Computed values

N incorporated on the O sublattice (site 1 of 3) in Ca<sub>2</sub>Co<sub>3</sub>O<sub>8</sub> [C2/m] (1 in 16) was studied in r2SCAN, where its substitution energy equals 3.7 eV.

O substituting for S (site 2 of 3) in Cr5S8 [C2/m] (1 in 16) was studied in r2SCAN (remark: not the ground state), where its substitution energy equals -1.7 eV.

Within LDA, Ba substituting for Sr in Sr2CaPt7Si2 [C2/m] (1 in 6) (remark: doubtful: it includes the strain energy of another functional's geometry) is found to have a substitution energy of 0.4 eV.

Bi incorporated on the Ge sublattice in pyrite-type GeN<sub>2</sub> (1 in 8) was studied in HSE06 (remark: doubtful: it includes the strain energy of another functional's geometry), where its substitution energy equals 5.7 eV.